At the Boltzmann equation in PET-MAD, on a structure that the potential relaxed and DFT didn't level, YScTe2Se2 [No. 14] (temperature: 300) shows a mean lattice thermal conductivity at 300 K by the Boltzmann equation in a learned potential of 0.63 W/(m K), a lattice thermal conductivity in its best direction at 300 K by the Boltzmann equation in a learned potential of 0.77 W/(m K), a lattice thermal conductivity in its worst direction at 300 K by the Boltzmann equation in a learned potential of 0.42 W/(m K), a ratio of the best direction's lattice thermal conductivity to the worst's at 300 K by the Boltzmann equation in a learned potential of 1.85, a mean lattice thermal conductivity with one isotope of each element at 300 K by the Boltzmann equation in a learned potential of 0.63 W/(m K) and a mean width of the phonons, as a share of their frequency, at 300 K by the Boltzmann equation in a learned potential of 7.12 %.

According to Boltzmann equation in PET-MAD, on a structure that the potential relaxed and DFT didn't, TiO2 [No. 62] (temperature: 300) has a mean lattice thermal conductivity at 300 K by the Boltzmann equation in a learned potential of 6.03 W/(m K), a lattice thermal conductivity in its best direction at 300 K by the Boltzmann equation in a learned potential of 9.47 W/(m K), a lattice thermal conductivity in its worst direction at 300 K by the Boltzmann equation in a learned potential of 4.21 W/(m K), a ratio of the best direction's lattice thermal conductivity to the worst's at 300 K by the Boltzmann equation in a learned potential of 2.25, a mean lattice thermal conductivity with one isotope of each element at 300 K by the Boltzmann equation in a learned potential of 6.05 W/(m K) and a mean width of the phonons, as a share of their frequency, at 300 K by the Boltzmann equation in a learned potential of 5.14 %. Experiment gives TiO2 (phase not stated) a thermal conductivity of 8.8 W/(m K).

According to Boltzmann equation in PET-OMat, on a structure that the potential relaxed and DFT didn't, BaMn2As2 [I4/mmm] (temperature: 300) has a mean lattice thermal conductivity at 300 K by the Boltzmann equation in a learned potential of 6.43 W/(m K), a lattice thermal conductivity in its best direction at 300 K by the Boltzmann equation in a learned potential of 6.91 W/(m K), a lattice thermal conductivity in its worst direction at 300 K by the Boltzmann equation in a learned potential of 5.48 W/(m K), a ratio of the best direction's lattice thermal conductivity to the worst's at 300 K by the Boltzmann equation in a learned potential of 1.26, a mean lattice thermal conductivity with one isotope of each element at 300 K by the Boltzmann equation in a learned potential of 6.47 W/(m K) and a mean width of the phonons, as a share of their frequency, at 300 K by the Boltzmann equation in a learned potential of 0.78 %.

According to Boltzmann equation in PET-MAD, on a structure that the potential relaxed and DFT didn't, Na2LiAs [No. 160] (temperature: 300) has a mean lattice thermal conductivity at 300 K by the Boltzmann equation in a learned potential of 1.89 W/(m K), a lattice thermal conductivity in its best direction at 300 K by the Boltzmann equation in a learned potential of 2.12 W/(m K), a lattice thermal conductivity in its worst direction at 300 K by the Boltzmann equation in a learned potential of 1.43 W/(m K), a ratio of the best direction's lattice thermal conductivity to the worst's at 300 K by the Boltzmann equation in a learned potential of 1.48, a mean lattice thermal conductivity with one isotope of each element at 300 K by the Boltzmann equation in a learned potential of 1.90 W/(m K) and a mean width of the phonons, as a share of their frequency, at 300 K by the Boltzmann equation in a learned potential of 3.65 %.

According to Boltzmann equation in PET-MAD, on a structure that the potential relaxed and DFT didn't, PtSiS [No. 31] (temperature: 300) has a mean lattice thermal conductivity at 300 K by the Boltzmann equation in a learned potential of 30.71 W/(m K), a lattice thermal conductivity in its best direction at 300 K by the Boltzmann equation in a learned potential of 36.74 W/(m K), a lattice thermal conductivity in its worst direction at 300 K by the Boltzmann equation in a learned potential of 20.57 W/(m K), a ratio of the best direction's lattice thermal conductivity to the worst's at 300 K by the Boltzmann equation in a learned potential of 1.79, a mean lattice thermal conductivity with one isotope of each element at 300 K by the Boltzmann equation in a learned potential of 31.31 W/(m K) and a mean width of the phonons, as a share of their frequency, at 300 K by the Boltzmann equation in a learned potential of 0.38 %.

According to Boltzmann equation in PET-MAD, on a structure that the potential relaxed and DFT didn't, Al2GeTe [No. 122] (temperature: 300) has a mean lattice thermal conductivity at 300 K by the Boltzmann equation in a learned potential of 26.15 W/(m K), a lattice thermal conductivity in its best direction at 300 K by the Boltzmann equation in a learned potential of 26.81 W/(m K), a lattice thermal conductivity in its worst direction at 300 K by the Boltzmann equation in a learned potential of 24.81 W/(m K), a ratio of the best direction's lattice thermal conductivity to the worst's at 300 K by the Boltzmann equation in a learned potential of 1.08, a mean lattice thermal conductivity with one isotope of each element at 300 K by the Boltzmann equation in a learned potential of 27.65 W/(m K) and a mean width of the phonons, as a share of their frequency, at 300 K by the Boltzmann equation in a learned potential of 0.67 %.

According to Boltzmann equation in PET-MAD, on a structure that the potential relaxed and DFT didn't, Ca3Mg2O2N2 [No. 164] (temperature: 300, grain: 20) has a mean lattice thermal conductivity at 300 K by the Boltzmann equation in a learned potential of 9.27 W/(m K), a mean lattice thermal conductivity with one isotope of each element at 300 K by the Boltzmann equation in a learned potential of 9.51 W/(m K), a mean width of the phonons, as a share of their frequency, at 300 K by the Boltzmann equation in a learned potential of 1.97 %, a share of the lattice thermal conductivity that is tunnelling between modes at 300 K by the Boltzmann equation in a learned potential of 12.88 %, a share of the heat-carrying phonons' scattering that is by four-phonon collisions at 300 K by the Boltzmann equation in a learned potential of 9.9 % and a free path beyond which half of the heat is carried at 300 K by the Boltzmann equation in a learned potential of 16.3 nm.

According to Boltzmann equation in PET-OMat, on a structure that the potential relaxed and DFT didn't, MnHfSiO6 [P312] (temperature: 300) has a mean lattice thermal conductivity at 300 K by the Boltzmann equation in a learned potential of 14.76 W/(m K), a lattice thermal conductivity in its best direction at 300 K by the Boltzmann equation in a learned potential of 15.25 W/(m K), a lattice thermal conductivity in its worst direction at 300 K by the Boltzmann equation in a learned potential of 13.77 W/(m K), a ratio of the best direction's lattice thermal conductivity to the worst's at 300 K by the Boltzmann equation in a learned potential of 1.11, a mean lattice thermal conductivity with one isotope of each element at 300 K by the Boltzmann equation in a learned potential of 14.85 W/(m K) and a mean width of the phonons, as a share of their frequency, at 300 K by the Boltzmann equation in a learned potential of 0.91 %.